crystal, space group, case, theory, calculated band gap [eV]
La2AgAuO4, P-1, -1% uniaxial strain along [010], HSE06, 2.96